ordered Cs1.5Rb0.5PdBiAs (Amm2) was studied in DFT-PBE, where its conduction-band effective mass equals 0.25 m_0.

Within GLLB-SC, a two-dimensional crystal of ordered W0.5Mo0.5SSe (Cm) (thickness 1 layer) is found to have a conduction-band effective mass of 0.41 m_0.

Within DFT-PBEsol, rhombohedral germanium telluride is found to have a conduction-band effective mass of 0.11 m_0.

Within r²SCAN+rVV10, a two-dimensional crystal of ordered SnS0.5Se1.5 (Pm) (thickness 1 layer) (remark: doubtful) is found to have a conduction-band effective mass of 0.33 m_0.

A two-dimensional crystal of HfPtS2Se2 (Pm) (thickness 1 layer) was studied in rev-vdW-DF2, where its conduction-band effective mass equals 0.42 m_0.

AlIn2N8Sc4Y (Pm) was studied in DFT-PBEsol, where its conduction-band effective mass equals 0.33 m_0.

InAlMgO4 (R3m) was studied in LAK, where its conduction-band effective mass equals 0.34 m_0.

ordered ZnSn0.5Ge0.5N2 (Pc) was studied in DFT-PBE, where its conduction-band effective mass equals 0.10 m_0.